DFT results

vdW-DF3-opt2 gives monoclinic WV₂ (C2/m, no. 12) a D(E) averaged from about 0.2 eV below to about 0.2 eV above EF of 1.153 states/eV per atom.
LAK predicts that cubic RuTi₃ (Fm-3m, no. 225) (remark: doubtful: the cells may be in different spin or electronic states, so their differences needn't come from the stated change) has a D(E) averaged from about 0.2 eV below to about 0.2 eV above EF of 1.784 states/eV per atom and an average Fermi velocity of 2.729 10⁵ m/s.